{"formula": "CaGe4O9", "sg": "C2, no. 5", "xc": "DFT (LDA)", "formation energy per atom [eV atom⁻¹]": -2.19}
{"formula": "zirconium titanium silicide (ZrTiSi)", "sg": "P4/nmm, no. 129", "xc": "PBEsol+DMFT", "maximum long-time d-shell magnetic moment in the paramagnetic phase [Bohr magnetons]": 0.291, "largest unscreened (instantaneous) d-shell local moment [Bohr magnetons]": 1.655, "quasiparticle mass renormalisation": 1.231}
{"formula": "Rb2HfCl4Br2", "sg": "I4/m", "xc": "DFT (LDA)", "formation energy per atom [eV atom⁻¹]": -2.11}
{"formula": "InO2Sb", "sg": "P63/mmc, no. 194", "xc": "DFT (LDA)", "electronic DOS in a window of about ±0.2 eV centered on the Fermi energy [states/eV per atom]": 0.159}
{"formula": "HfZrIn", "sg": "P63/mmc", "xc": "BEEF-vdW", "volume per atom [A^3/atom]": 22.3}
{"formula": "HfSnS3Se", "sg": "Cm", "case": "on the lattice of HfPtS3Se", "xc": "r2SCAN+rVV10", "theoretical energy band gap [eV]": 0.82}
{"formula": "LiNbO3-type O3SnZn", "sg": "R3c, no. 161", "case": "+2% biaxial strain in the (11-20) plane", "xc": "DFT-r2SCAN", "out-of-plane strain normal to (11-20) [%]": -1.692}
{"formula": "Mg2AgZnHg2 intermetallic", "sg": "C2/m, no. 12", "xc": "DFT-r2SCAN", "average bond length from Zn to its 6 closest atoms [Å]": 2.702, "average bond length from Hg to its 6 closest atoms [Å]": 2.808}